Calculated properties

Within PET-OMAD-S (machine-learned potential), Al3Sb2Se in Immm is found to have a bulk modulus of 75 GPa.